Calculated properties

underdense amorphous InGaZnO4 of density 5.53 g/cm³, In atom (neighbours O at 2.09, 2.15, 2.21 and 2.32 Å; nearest metal Ga at 3.00 Å; 2.01 Å from the defect) with the most spin in its sphere at an O vacancy (charge +1; the missing O was bonded to 2 In and 1 Ga; nearest metals In at 2.0 Å, In at 2.2 Å, Ga at 2.8 Å, Zn at 3.8 Å and Zn at 4.0 Å) | DFT-r2SCAN (remark: not checked against measurements; a learned potential made the glass; this method's Ga and In couplings were 30 to 70% too small in two measured radicals; the isotropic part lacks core polarization; this form is never the stable one in HSE06) | Fermi contact term for ¹¹⁵In: 3572 MHz | smallest-magnitude principal value of the ¹¹⁵In hyperfine tensor: 3489 MHz | ¹¹⁵In HFCC (intermediate-magnitude principal component): 3496 MHz | ¹¹⁵In hyperfine interaction along the principal axis of strongest coupling: 3732 MHz